DFT results

Crystal; Symmetry; Functional; Calculated bandgap [eV]
MnO4Pt; P-1, #2; hybrid DFT (HSE06); 2.1